Calculated properties

With r2SCAN, we obtain for Cs₂Ca₂Si₃O₉ (space group Pc) an electron effective mass at 16° from c* of 0.47 m₀, an electron effective mass along the b axis of 0.48 m₀ and an effective mass mn* for electrons 16° away from the a axis of 0.54 m₀.

Calculations on Cs₂K₂OCl₂ (space group I4/mmm) with r²SCAN+rVV10 yield an electron effective mass in the ab plane of 0.44 m₀ and a me* along c of 0.53 m₀.

With r2SCAN, we obtain for CsRbRu₂O₈ (space group C2/m) an electron effective mass at 14° from c* of 8.8 m₀ and an electron effective mass along the b axis of 12 m₀.

With r²SCAN+U, we obtain for NaFeF3 (space group Pnma) an electron effective mass along the b axis of 0.54 m₀, a me* along c of 0.55 m₀ and an electron effective mass along [100] of 0.58 m₀.

With r2SCAN, we obtain for HgCd(CO3)2 (space group C2/c) an electron effective mass along an axis tilted 6 degrees from [101] of 0.42 m₀, an electron effective mass along the b axis of 0.50 m₀ and an electron effective mass along an axis tilted 21 degrees from [101̄] of 1.1 m₀.

With r2SCAN, we obtain for Na2Al2O(BO3)2 (space group Cc) a me* along c of 0.49 m₀, an electron effective mass along [100] of 0.55 m₀ and an electron effective mass along the b axis of 0.55 m₀.

With r²SCAN+rVV10, we obtain for C₃H₆N₂O (space group I4₁/a) an electron effective mass in the ab plane of 1.8 m₀.

Calculations on CsBiVCl₆ (space group P312) with r²SCAN+U+rVV10 yield an electron effective mass in the ab plane of 4.9 m₀ and a me* along c of 5.9 m₀.

Calculations on Tl₂PbVCl₆ (space group P1̄) with r²SCAN+U+rVV10 yield an electron effective mass along an axis tilted 6 degrees from [111] of 0.86 m₀, an effective electron mass at 19° to the b* axis of 0.96 m₀ and an electron effective mass along an axis tilted 8 degrees from [101̄] of 2.3 m₀.

With r²SCAN+rVV10, we obtain for ZnGaAlTe2Se2 (space group P1) an electron effective mass along an axis tilted 15 degrees from [11̄1] of 0.34 m₀, an effective mass mn* for electrons 13° away from the a axis of 0.55 m₀ and an electron effective mass along an axis tilted 19 degrees from [011] of 0.70 m₀.

Calculations on K4Sn3Se8 (space group Ccce) with r²SCAN+rVV10 yield an electron effective mass along the b axis of 0.34 m₀, an electron effective mass along [100] of 0.70 m₀ and a me* along c of 0.74 m₀.

With r²SCAN+U, we obtain for Tl₄V₃F₁₀ (space group I4/mmm) an electron effective mass in the ab plane of 0.58 m₀ and a me* along c of 3.4 m₀.

Calculations on Na₂CrTi₂Se₆ (space group P1̄) with r2SCAN yield an effective mass mn* for electrons 9° away from the a axis of 1.0 m₀, an effective electron mass at 8° to the b* axis of 2.6 m₀ and an electron effective mass at 4° from the c axis of 8.1 m₀.

With r2SCAN, we obtain for Al₂CO (space group Pna2₁) a me* along c of 0.28 m₀, an electron effective mass along the b axis of 0.29 m₀ and an electron effective mass along [100] of 0.33 m₀.

Calculations on NiSc2SnO6 (space group R3) with r²SCAN+U yield an electron effective mass in the ab plane of 0.58 m₀ and a me* along c of 0.51 m₀.

With r²SCAN+U, we obtain for SrVF₆ (space group P1̄) an electron effective mass at 39° from the c axis of 6.5 m₀, an electron effective mass m* along a direction tilted 40° from the reciprocal axis a* of 8.2 m₀ and an electron effective mass at 11° from the b axis of 12 m₀.

Calculations on low albite (NaAlSi₃O₈) with r2SCAN yield an electron effective mass along an axis tilted 11 degrees from [011̄] of 0.49 m₀, an electron effective mass along an axis tilted 13 degrees from [011] of 0.50 m₀ and an electron effective mass m* along a direction tilted 11° from the reciprocal axis a* of 0.51 m₀.

Calculations on PbSbO₂I (space group Cmcm) with r2SCAN yield an electron effective mass along the b axis of 0.33 m₀, an electron effective mass along [100] of 0.34 m₀ and a me* along c of 0.43 m₀.

Calculations on BaSr₂As₂ (space group P3̄m1) with r²SCAN+rVV10 yield an electron effective mass in the ab plane of 0.81 m₀ and a me* along c of 0.65 m₀.

Calculations on BaMnP₂S₈ (space group P3̄) with r2SCAN yield an electron effective mass in the ab plane of 1.7 m₀ and a me* along c of 4.8 m₀.

Calculations on MgRuSbO₆ (space group P4₂nm) with r2SCAN yield an electron effective mass in the ab plane of 2.1 m₀ and a me* along c of 2.4 m₀.

With r2SCAN, we obtain for CaLuF5 (space group C2/c) an electron effective mass at 6° from the c axis of 0.87 m₀ and a me* perpendicular to that axis of 0.70 m₀.

Calculations on La₂Bi₂Ti₃O₁₂ (space group Fmm2) with r2SCAN yield a me* along c of 0.44 m₀ and an electron effective mass along [100] of 0.45 m₀.

Calculations on Na₄Cd₃(CO₃)₄(OH)₂ (space group P2₁/c) with r²SCAN+rVV10 yield an electron effective mass at 3° from c* of 0.54 m₀, an electron effective mass along the b axis of 0.64 m₀ and an effective mass mn* for electrons 3° away from the a axis of 0.94 m₀.